With SevenNet-0 (machine-learned potential), we obtain for Ni3GeSi2 (space group P21/m, monoclinic) a modulus of rigidity (Hill average) of 30.51 GPa, a polycrystalline Young's modulus (Hill) of 86.30 GPa, a ν (Hill average) of 0.414, a polycrystalline longitudinal sound velocity of 5.512 km/s, a polycrystalline transverse sound velocity of 2.107 km/s and a θ_D from the mean sound velocity of 308.4 K. Calculations on Y4Ag4Se3STe4 (space group Cm, monoclinic) with MACE-MPA-0 (machine-learned potential) yield a modulus of rigidity (Hill average) of 14.14 GPa, a polycrystalline Young's modulus (Hill) of 38.84 GPa, a largest normal-mode wavenumber at the simulation cell's Brillouin-zone center of 252.2 1/cm, an enthalpy of mixing ΔH_mix from the R-3m end members YAgSeTe and YAgSTe of 1.916 meV per atom, a ν (Hill average) of 0.374 and a polycrystalline longitudinal sound velocity of 3.439 km/s. With SevenNet-l3i5 (machine-learned potential), we obtain for Pt2AgAuGa4 (space group Pm, monoclinic) a modulus of rigidity (Hill average) of 20.03 GPa, a polycrystalline Young's modulus (Hill) of 56.10 GPa, a largest normal-mode wavenumber at the simulation cell's Brillouin-zone center of 206.1 1/cm, an enthalpy of mixing ΔH_mix from the Pmc21 end members PtAuGa2 and PtAgGa2 of -3.102 meV per atom, a ν (Hill average) of 0.401 and a polycrystalline longitudinal sound velocity of 3.250 km/s. With PET-OMat-S (machine-learned potential), we obtain for TaCo4Al5 (space group P4/mmm, tetragonal) a modulus of rigidity (Hill average) of 97.49 GPa, a polycrystalline Young's modulus (Hill) of 245.4 GPa, a C11 of 276.1 GPa, a C12 of 107.4 GPa, a C13 of 131.4 GPa and a C33 of 234.8 GPa. Calculations on La3NPSb (space group P21/m, monoclinic) with SevenNet-l3i5 (machine-learned potential) yield a modulus of rigidity (Hill average) of 25.89 GPa, a polycrystalline Young's modulus (Hill) of 66.57 GPa, a ν (Hill average) of 0.285, a polycrystalline longitudinal sound velocity of 4.056 km/s, a polycrystalline transverse sound velocity of 2.223 km/s and a θ_D from the mean sound velocity of 235.3 K. Calculations on Li4Ba2Cd4SiGe3 (space group Cm, monoclinic) with PET-OMat-S (machine-learned potential) yield a modulus of rigidity (Hill average) of 23.92 GPa, a polycrystalline Young's modulus (Hill) of 59.23 GPa, a largest normal-mode wavenumber at the simulation cell's Brillouin-zone center of 317.7 1/cm, an enthalpy of mixing ΔH_mix from the R-3m end members Li2BaCd2Ge2 and Li2BaCd2Si2 of 0.979 meV per atom, a ν (Hill average) of 0.238 and a polycrystalline longitudinal sound velocity of 3.691 km/s. With MACE-MPA-0 (machine-learned potential), we obtain for BaSr4Ca8 (space group C2/m, monoclinic) a modulus of rigidity (Hill average) of 5.95 GPa, a polycrystalline Young's modulus (Hill) of 15.68 GPa, a ν (Hill average) of 0.318, a polycrystalline longitudinal sound velocity of 3.205 km/s, a polycrystalline transverse sound velocity of 1.655 km/s and a θ_D from the mean sound velocity of 152.2 K. With MACE-MPA-0 (machine-learned potential), we obtain for SnGe4Si (space group Cm) a modulus of rigidity (Hill average) of 32.63 GPa, a polycrystalline Young's modulus (Hill) of 84.18 GPa, a ν (Hill average) of 0.290, an empirical Vickers hardness estimate of 4.927 GPa, a polycrystalline longitudinal sound velocity of 4.725 km/s and a polycrystalline transverse sound velocity of 2.570 km/s. With DFT-PBEsol, we obtain for In4GaPAs4 (space group Cm) a modulus of rigidity (Hill average) of 29.89 GPa, a polycrystalline Young's modulus (Hill) of 76.87 GPa, a ν (Hill average) of 0.286, an empirical Vickers hardness estimate of 4.513 GPa, a polycrystalline longitudinal sound velocity of 4.297 km/s and a polycrystalline transverse sound velocity of 2.352 km/s. With MACE-MPA-0 (machine-learned potential), we obtain for Lu2NbVO8 (space group I-4m2, tetragonal) a modulus of rigidity (Hill average) of 39.73 GPa, a polycrystalline Young's modulus (Hill) of 109.2 GPa, a largest normal-mode wavenumber at the simulation cell's Brillouin-zone center of 892.0 1/cm, an enthalpy of mixing ΔH_mix from the I41/amd end members LuVO4 and LuNbO4 of 3.951 meV per atom, a ν (Hill average) of 0.374 and a polycrystalline longitudinal sound velocity of 5.631 km/s. With PET-OMAD-S (machine-learned potential), we obtain for In3GaAl2As2P4 (space group Cm, monoclinic) a modulus of rigidity (Hill average) of 32.80 GPa, a polycrystalline Young's modulus (Hill) of 84.75 GPa, a largest normal-mode wavenumber at the simulation cell's Brillouin-zone center of 425.0 1/cm, an enthalpy of mixing ΔH_mix from the Cm end members In3GaAl2As6 and In3GaAl2P6 of 0.052 meV per atom, a ν (Hill average) of 0.292 and an empirical Vickers hardness estimate of 4.953 GPa. Calculations on Co3PtPd2 (space group P3m1) with MACE-MPA-0 (machine-learned potential) yield a modulus of rigidity (Hill average) of 84.83 GPa, a polycrystalline Young's modulus (Hill) of 222.4 GPa, a C11 of 336.9 GPa, a C12 of 144.3 GPa, a C13 of 115.4 GPa and a C33 of 341.9 GPa. Calculations on Y4CSn2 (space group I4/mmm, tetragonal) with SevenNet-l3i5 (machine-learned potential) yield a modulus of rigidity (Hill average) of 24.15 GPa, a polycrystalline Young's modulus (Hill) of 64.45 GPa, a C11 of 118.1 GPa, a C12 of 28.75 GPa, a C13 of 38.37 GPa and a C33 of 139.7 GPa. Calculations on ordered ZnSe0.25S0.75 (space group Cm, monoclinic) with Stillinger-Weber (force field) yield a modulus of rigidity (Hill average) of 30.09 GPa, a polycrystalline Young's modulus (Hill) of 80.15 GPa, a ν (Hill average) of 0.332, a polycrystalline longitudinal sound velocity of 5.231 km/s, a polycrystalline transverse sound velocity of 2.624 km/s and a θ_D from the mean sound velocity of 318.9 K. Calculations on Ti3Mo2C5 (space group C2/m, monoclinic) with PET-OMAD-S (machine-learned potential) yield a modulus of rigidity (Hill average) of 145.9 GPa, a polycrystalline Young's modulus (Hill) of 370.8 GPa, a largest normal-mode wavenumber at the simulation cell's Brillouin-zone center of 634.0 1/cm, a ν (Hill average) of 0.271, a polycrystalline longitudinal sound velocity of 8.384 km/s and a polycrystalline transverse sound velocity of 4.701 km/s. With DFT-PBEsol, we obtain for CoSb2O6 (cobalt(II) antimonate) (space group P-31m, trigonal) (remark: not the ground state) a modulus of rigidity (Hill average) of 58.51 GPa, a polycrystalline Young's modulus (Hill) of 154.8 GPa, a C11 of 291.5 GPa, a C12 of 159.3 GPa, a C13 of 83.62 GPa and a C33 of 164.7 GPa.